Simulation summary

otherwise H-covered Si(001)-2×1, band of the bend of GeH bonded to Ge and Si (the higher in wavenumber of 2 such; one mode per cell) at the reacting site after the step GeH3* → GeH* + H2(g) (at the two atoms of one dimer (Ge-GeH3 and Ge-H)), 2.4 nm² cell | r2SCAN+rVV10 (remark: not checked against measurements; this method's intensities are noisy on Si and Ge, and weak ones by twofold or more; the product may have lower forms) | infrared intensity I⊥ (per cell, field perpendicular to the surface plane) 0.9 km/mol
β-Si₃N₄(0001) covered with NH₂ (6.0 nm⁻²) and NH (6.0 nm⁻²), band of the rock of NH2 bonded to Si (the 3rd highest in wavenumber of 3 such; one mode per cell) at the reacting site after the step N-H* + Hf(NMe2)4 → N-Hf(NMe2)3* + HNMe2, in-plane cell area of 1.5 nm² | rev-vdW-DF2 (remark: not checked against measurements; the product may have lower forms; less sure, as it couples to atoms that were held) | infrared intensity I⊥ (per cell, field perpendicular to the surface plane) 1.6 km/mol
SiO₂(101) (α-cristobalite, 4.9 single silanols/nm²), band of the Si-O stretch of O bonded to Hf and Si (mixed with the motion of the slab's own bonds; one mode per cell) at the reacting site after the step O-H* + Hf(MeCp)2Me(OMe) → O-Hf(MeCp)2(OMe)* + CH4, in-plane cell area of 1.6 nm² | r2SCAN+rVV10 (remark: not checked against measurements; the product may have lower forms) | infrared intensity I⊥ (per cell, field perpendicular to the surface plane) 210 km/mol
hydroxylated (1̄11) surface of monoclinic HfO₂ with 2.3 terminal OH/nm² and 2.3 bridging OH/nm², band of the antisymmetric W-F stretch of F bonded to W (one mode per cell) at the reacting site after the step O-H* + WF6 → O-WF5* + HF, in-plane cell area of 1.3 nm² | rev-vdW-DF2 (remark: not checked against measurements; the product may have lower forms) | infrared intensity I⊥ (per cell, field perpendicular to the surface plane) 0.2 km/mol
bare AlN(10-10), band of the antisymmetric deformation of CH3 bonded to Al and Si (mixed with the antisymmetric deformation of CH3 bonded to Si; 2 modes per cell) at the reacting site after the step SiMe3(NMe2) → SiMe3* + NMe2*, in-plane cell area of 0.9 nm² | PBEsol (remark: not checked against measurements; the product may have lower forms; rough, from few k-points) | IR intensity per cell summed over both in-plane directions 0.6 km/mol